- SrNb2Cu2 in I4/mmm: vdW-DF3-opt2 density of states within about 0.2 eV of the Fermi level 1.029 states/eV per atom
- MnFeB2 in Amm2: MACE-MPA-0 (machine-learned potential) lowest optical phonon at the zone centre (negative if imaginary) 208.3 cm⁻¹